AuCaF5 [P-1, triclinic] by r2SCAN meta-GGA => lowest optical phonon at the zone centre (negative if imaginary) 62.25 cm⁻¹, mean electronic relative permittivity 2.268, long-wavelength refractive index (mean over directions) 1.506
NbLuSi [P4/nmm, tetragonal], in the YNbSi lattice by PET-OMat-S (machine-learned potential) => lowest optical phonon at the zone centre (negative if imaginary) 84.23 cm⁻¹
CuTaTi [P4/nmm, tetragonal] by GGA-PBEsol => lowest optical phonon at the zone centre (negative if imaginary) 100.7 cm⁻¹, resistivity from phonons at 300 K (in the basal plane) 17.99 μΩ cm, resistivity from phonons at 300 K (along c) 53.23 μΩ cm, electron-phonon coupling constant λ 0.582, electrons' mean free path at 300 K 3.581 nm
Pt4Ti3 [I4/mmm, tetragonal] by r2SCAN meta-GGA => lowest optical phonon at the zone centre (negative if imaginary) 62.80 cm⁻¹
GaCo3Sc2 [R-3m, rhombohedral] by GGA-PBEsol => lowest optical phonon at the zone centre (negative if imaginary) 96.20 cm⁻¹
GaInTe [P3m1, trigonal], -1% strain applied along the [0001] axis by PET-OMAD-S (machine-learned potential) => lowest optical phonon at the zone centre (negative if imaginary) 72.03 cm⁻¹
Cu6S2Se [I4/mmm] by GGA-PBEsol => lowest optical phonon at the zone centre (negative if imaginary) 25.57 cm⁻¹
Mg6Ni3RhCo2 [Immm, orthorhombic], +1% isotropic strain within the (001) plane by GGA-PBEsol => lowest optical phonon at the zone centre (negative if imaginary) 68.30 cm⁻¹